* cubic Mn$_6$Ni$_{16}$P$_7$ [Fm$\bar{3}$m, no. 225]: r²SCAN (remark: metallic, and in good metals electrons carry most of the heat) Pugh ratio (K/G) 1.94, speed of longitudinal sound waves 6.60 km/s, transverse speed of sound 3.64 km/s, average acoustic velocity 4.06 km/s, Debye temperature (Θ$_D$) 540 K, minimum lattice thermal conductivity 1.5 W m-1 K-1
* rhombohedral NaCoSeS [R3m, no. 160]: r²SCAN in-plane electron effective mass m*$_{ab}$ 0.44 m0, electron mass parallel to the c-axis 0.73 m0
* monoclinic ordered In$_{0.5}$Ga$_{0.5}$S [C2/c, no. 15]: r2SCAN+rVV10 electron effective mass at 2° from the c axis 0.15 m0, effective mass of electrons at an angle of 2° to the normal of the (100) plane 0.54 m0, b-axis electron effective mass 0.62 m0
* monoclinic Ca$_2$TaMoO$_6$ [C2/m, no. 12]: r2SCAN+U magnitude of the spin contribution to the molybdenum magnetic moment in the presence of SOC 1.68 μ_B
* orthorhombic PdAu$_5$Zn$_6$ [Immm, no. 71]: r²SCAN average Pd Bader charge -0.46 e, average Au Bader charge -0.63 e, average Zn Bader charge 0.60 e
* monoclinic CaLaRu$_2$Si$_4$ [Pm, no. 6]: r²SCAN N(E$_F$) 0.33 per eV per atom
* RbKCdSn [Amm2]: r2SCAN with spin–orbit coupling r2SCAN band gap with spin-orbit coupling 0.25 eV
* monoclinic Au$_3$F$_8$ [P2$_1$/c, no. 14]: r2SCAN+rVV10 average Au Bader charge 1.47 e, average F Bader charge -0.55 e
* triclinic C$_{26}$H$_{40}$P$_2$ [P$\bar{1}$, no. 2]: r2SCAN+rVV10 mean atomic volume 9 A^3/atom
* monoclinic RhIr [C2/m, no. 12]: r²SCAN resistivity × MFP, worst axis 6.60 ×10⁻¹⁶ Ω m²
* triclinic C$_{13}$H$_3$BBr$_6$F$_2$N$_2$S [P$\bar{1}$, no. 2]: r2SCAN+rVV10 effective hole mass at 22 degrees from the direction perpendicular to the a–c plane 2.2 m0, hole mass m$_h$ at 14 degrees from [10$\bar{1}$] 3.9 m0, hole mass m$_h$ at 18 degrees from [101] 48 m0
* orthorhombic Mn$_2$Pd$_5$Zn [Pbam, no. 55]: r²SCAN N(E$_F$) 0.24 per eV per atom
* orthorhombic CsCaP$_3$O$_9$ [Pnma, no. 62]: r²SCAN splitting of the top two valence bands 0.00 eV
* cubic Ba$_{12}$Ag$_6$In [Im$\bar{3}$, no. 204]: r²SCAN In 5p orbital occupancy per atom 3.7, barycentre of the filled part of the In 5p band referenced to the Fermi energy -0.56 eV
* monoclinic FeAlCrO$_4$ [C2/c, no. 15]: r2SCAN+U b-axis electron effective mass 0.74 m0, electron effective mass perpendicular to the bc plane 1.1 m0, electron mass parallel to the c-axis 1.7 m0
* rhombohedral Mn$_2$HfSnO$_6$ [R3, no. 146]: r2SCAN+U average Bader volume per Mn atom 10.5 Å3, average Bader volume per Hf atom 10.0 Å3, average Bader volume per Sn atom 9.9 Å3, average Bader volume per O atom 13.1 Å3